Simulation summary

hexagonal CuLa3SiS7 (P63), silicon-site indium, substitution level 1/4 / PET-OMat-S (machine-learned potential) / substitution energy 1.38 eV
cubic ZnIr2Hf (Fm-3m), (110) surface, slab thickness = 4.4 Å / HSE06 / work function 4.43 eV